Compound, Space group, System, Functional, Result
double perovskite LiSr₂ReO₆, I4/m, -, MACE-MPA-0 (machine-learned potential), average volume per atom 13 Å³ per atom
CaBe₂Ge₂ (calcium beryllium germanide), P4/nmm, "(100) slab, 6.0 Å thick film", PBEsol+D3, DOS near EF (about ±0.2 eV) 0.364 states/eV per atom
Ga3Al3As2Sb4, P1, "Sn substituting for Sb (site 2 of 4), 1 in 8", DFT (r2SCAN), a-axis lattice constant 4.180 Å; b-axis lattice constant 6.989 Å; c lattice constant 11.24 Å; avg. dopant–NN distance (4 neighbors) 2.625 Å; relative variation of the volume per atom -0.058 %
B2 CoAl(110) slab, Pm3̄m, 11.9 Å thick film, DFT (PBEsol), DOS near EF (about ±0.2 eV) 0.479 states/eV per atom